Simulation summary

Compound  Space group  Case  Theory  Remark  Result
orthorhombic Ti2PS10  P2_12_12  -  r2SCAN+rVV10  -  exfoliation energy 14.7 meV/Å^2; E_exfoliation 49 meV/atom; monolayer ionization potential 6.09 eV; electron affinity E_EA of the free-standing monolayer 5.13 eV; layer height h from lowest to highest nucleus 8.24 angstrom
KTeOF3  P21  (20-1) surface, ending in half a plane of F over K, Te, half a plane of F and O2F2  DFT (r2SCAN)  -  γ_surf 0.13 J m-2
Li5La5Si4N12  P-4b2  La vacancy, site 2d at 0 0.5 0.5  r2SCAN with HSE06 band edges  -  number of unpaired electrons (q = -1) 2; number of unpaired electrons (q = -2) 1; number of unpaired electrons (q = -3) 0.00
triclinic TaI2Cl3  P-1  Va_I, crystallographic site 2i, (x, y, z) = (0.5, 0.61, 0.35)  r2SCAN+rVV10 with HSE06 band edges  further charges may be stable  (+/0) CTL above the VBM 1.21 eV; (+/0) CTL below the CBM 1.23 eV
monoclinic Sr2ZnSbP  P2_1/m  Va_Zn  hybrid DFT (HSE06)  further charges may be stable  (2+/0) CTL above the VBM 0.05 eV; (2+/0) CTL below the CBM 0.94 eV; (0/2-) CTL above the VBM 0.45 eV; (0/2-) CTL below the CBM 0.54 eV
orthorhombic HgP2  Pna2_1  Ge_P, Wyckoff site 4a, (x, y, z) = (0.12, 0.44, 0.35), atomic chemical potentials minimizing the defect formation energy  r2SCAN with HSE06 band edges  -  formation energy at the VBM for charge state 0 1.26 eV; formation energy at the VBM for charge state -1 1.46 eV
A-La2O3  -  Sr_La–Y_La complex  DFT (r2SCAN)  -  (0/-) CTL above the VBM 0.05 eV
La2O2Te  I4/mmm  Te vacancy, in the growth that favours it most  r2SCAN with HSE06 band edges  further charges may be stable  defect formation energy at mid-gap -0.95 eV
inverse spinel MgGa2O4  Imma  N on O's site, site 8i at 0.24 0.25 0.0  r2SCAN with HSE06 band edges  -  full width at half maximum of the emission band at room temperature for hole capture at charge -1 0.66 eV
monoclinic Ca7NbSi4O17F(11-1)  Pc  top layer half a plane of O, then Ca  DFT (r2SCAN)  -  mean surface excess energy per unit area 1.01 J m-2; E − E_VBM of occupied surface states 0.97 eV; half the trace of the mean surface stress tensor (tensile positive) 1.0 N/m
hexagonal Tb3WO6(BO3)  P6_3  Nb_W  hybrid DFT (HSE06)  further charges may be stable; 4f levels left out  (+/-) CTL above the VBM 1.36 eV; (+/-) CTL below the CBM 3.50 eV
trigonal Ba2(BO3)Br  P-3m1  O_i  r2SCAN with HSE06 band edges  further charges may be stable  (0/-) CTL above the VBM 1.91 eV; (0/-) CTL below the CBM 2.98 eV; (-/2-) CTL above the VBM 2.24 eV; (-/2-) CTL below the CBM 2.64 eV
tetragonal YCu2O4(110)  I4_1/a  top layer half a plane of Y, then O, from the bulk band edges  hybrid DFT (HSE06)  -  E_vac − E_CBM 3.73 eV
monoclinic Ag2PO3F  C2/c  Va_Ag, Wyckoff position 4a (0, 0, 0)  r2SCAN with HSE06 band edges  further charges may be stable  (0/-) CTL above the VBM 1.27 eV; (0/-) CTL below the CBM 1.40 eV
orthorhombic CdSiAsP  I2_12_12_1  Va_P  hybrid DFT (HSE06)  further charges may be stable  (-/2-) CTL above the VBM 1.63 eV; (-/2-) CTL below the CBM 0.22 eV
tetragonal Sr3Te2S  I4/mmm  La_Sr, Wyckoff site 4e at 0, 0, 0.34, growth conditions giving the lowest defect formation energy  r2SCAN+rVV10 with HSE06 band edges  further charges may be stable  defect formation energy at mid-gap -0.43 eV